{"compound": "RuIr", "space_group": "R-3m", "system": "(11-20) surface, 8.1 Å film", "method": "DFT-LDA", "work function [eV]": 4.63}
{"compound": "Mn1 Se2 Zn1(10-10) surface", "space_group": "P-3m1, #164", "system": "6.5 Å slab", "method": "DFT-LDA", "work function [eV]": 4.90}
{"compound": "Te", "space_group": "P3121", "system": "(0001) surface, 4.0 Å film", "method": "HSE06 hybrid DFT", "work function [eV]": 4.43, "measured": "Te (A8, P3121): work function 4.73 eV (thermionic)"}
{"compound": "C1 N2 Nb2 Ta1(001) surface", "space_group": "Immm, #71", "system": "14.0 Å slab", "method": "DFT-LDA", "work function [eV]": 3.72}
{"compound": "Zr2SiGe", "space_group": "Pmn21", "system": "(010) surface, 21.0 Å film", "method": "GGA-PBEsol", "work function [eV]": 2.75}
{"compound": "Hf1 Pt1 Si1(010) surface", "space_group": "Pnma, #62", "system": "7.7 Å slab", "method": "HSE06 hybrid DFT", "work function [eV]": 4.61}
{"compound": "MAX-phase Ti2AlN(11-20) surface", "system": "6.0 Å slab", "method": "r2SCAN meta-GGA", "work function [eV]": 3.29}
{"compound": "Te2 Zr1", "space_group": "P-3m1, #164", "system": "sheet, 4L", "method": "PBE+D3(BJ)", "work function [eV]": 4.88}
{"compound": "Ni3 Sn1(100) surface", "space_group": "Pmmn, #59", "system": "4.2 Å slab", "method": "r2SCAN meta-GGA", "work function [eV]": 4.71}
{"compound": "Fe2 Ni1 Ru1(110) surface", "space_group": "P4/mmm, #123", "system": "6.3 Å slab", "method": "r2SCAN meta-GGA", "remark": "doubtful", "work function [eV]": 4.99}
{"compound": "C3 Pb1 Si3 Sn1", "system": "neutral Sn-on-Pb antisite defect (Sn_{Pb}) in a sheet, 32-atom simulation cell", "method": "GGA-PBE", "remark": "doubtful", "work function [eV]": 4.22}
{"compound": "Mo1 Na1 O2(11-20) surface", "space_group": "R-3m, #166", "system": "4.2 Å slab", "method": "r2SCAN meta-GGA", "work function [eV]": 2.21}